With HSE06+D3(BJ), we obtain for an isolated sheet of monoclinic VSn₃S₃Se₅ in Pm, No. 6 (layer count 1) (remark: doubtful: the cells may be in different spin or electronic states, so their differences needn't come from the stated change) a maximum atom-resolved spin moment of 1.188 μB. With DFT (r2SCAN), we obtain for a (110)-oriented surface of tetragonal MgNbZn₂ in P4/mmm, No. 123 (6.2 Å thick layer) an E_vac − EF of 3.9 eV. With hybrid DFT (HSE06), we obtain for the (11-20) surface of Hg2Zn3Te5 in R3m (4.4 Å film) a theoretical electronic band gap of 2.6 eV. Calculations on an Al_Mg center (site 3 of 4) in monoclinic Mg₄Pd₅Sn₆ in Cm, No. 8 (1 in every 12 substituted) with DFT (r2SCAN) yield a N(E) within ~0.4 eV of EF of 0.370 states/eV per atom.